Formula  Space group  System  Method  Remark  Result
VO2 (1 0 0)  No. 87  15.0 Å film  HSE06  -  maximum local spin moment 1.078 μB
Cs2IBr3F2  I4mm  -  HSE06  -  electron effective mass 0.47 mₑ
Cs2OsCl5Br (1 0 0)  No. 107  7.3 Å film  PBEsol  -  surface energy σ 0.11 J/m^2
Hf2ZnN  -  (11-20)-oriented film, about 10 Å thick (on the ordered crystal's own axes), with Mg for the outermost Zn  HSE06  -  calculated band gap 0.00 eV
HfTiMoPd (1 1 0)  No. 99  9.1 Å film  PBEsol  -  surface energy σ 2.24 J/m^2
Sr2ZnS3  No. 62  As substituting for S (site 2 of 3), 1 in 24  r2SCAN+D3(BJ)  doubtful: it includes the strain energy of another functional's geometry  substitutional energy 3.34 eV
ordered ScRu2Ga0.5Al0.5  No. 123  neutral Sc monovacancy (site 2 of 2), 32-atom cell  HSE06  -  density of states N(E) averaged over approximately EF ± 0.4 eV 0.437 states/eV per atom
Sc10Ge4N3  I4/mmm  neutral Ge vacancy (12-fold site), 34-atom cell, from the pure elements  PBEsol  -  formation enthalpy 3.98 eV
Hf2Ge  P-62m  neutral Ge vacancy (site 2 of 2), 27-atom cell, Ge-rich  r2SCAN  -  formation enthalpy 4.13 eV
MoPt3Pd3 (0001)  No. 176  9.0 Å film  EAM (force field)  -  surface energy σ 1.86 J/m^2
LaY2Ni4Zn2  No. 12  Sc substituting for Y, 1 in 8  r2SCAN  -  density of states N(E) averaged over approximately EF ± 0.4 eV 0.658 states/eV per atom
rock-salt GaTe  Fm-3m  (001) surface, 11.6 Å film  LDA  -  workfunction 4.75 eV